Compound, System, Functional, Remark, "Overall permeation barrier along the optimal minimum-energy path (MEP) through the glass, referenced to the isolated gas species [eV]", "Activation energy for diffusion, from the most stable site to the top of the easiest path through the glass [eV]"
low-density amorphous form of SiO₂, "one Ar atom, closest guest–host pair Ar···O at 2.73 Å, in one cell's bottleneck, bounded by a ring of 8 Si plus 8 O and centred 2.36 Å from the nearest atom of the glass without the guest", rev-vdW-DF2 on r2SCAN+rVV10 geometries, not checked against measurements; the glass is a bond-switching model, 0.74, 0.93